Calculated properties

DFT (r2SCAN) predicts that the point defect H$_\text{i}$ in half-Heusler LiAlSi has a H binding energy (one added atom) of -1.31 eV, a V(host + one H atom) − V(host) of 9.2 Å^3 and a change in total magnetization of the cell upon insertion of one H atom of 0.00 μ_B.
DFT (r2SCAN) gives interstitial H in LuNiB4 (space group Cmmm) a H binding energy (one added atom) of -1.10 eV, a V(host + one H atom) − V(host) of 2.4 Å^3 and a change in total magnetization of the cell upon insertion of one H atom of 0.00 μ_B.
DFT (r2SCAN) predicts that the point defect H$_\text{i}$ in GdPt (space group No. 62) has a H binding energy (one added atom) of 0.08 eV, a V(host + one H atom) − V(host) of 3.8 Å^3 and a change in total magnetization of the cell upon insertion of one H atom of -0.11 μ_B.
DFT (PBEsol) predicts that the point defect H$_\text{i}$ in YRh$_{2}$Si$_{2}$ (space group No. 139) has a H binding energy (one added atom) of -0.34 eV, a V(host + one H atom) − V(host) of 1.9 Å^3 and a change in total magnetization of the cell upon insertion of one H atom of 0.00 μ_B.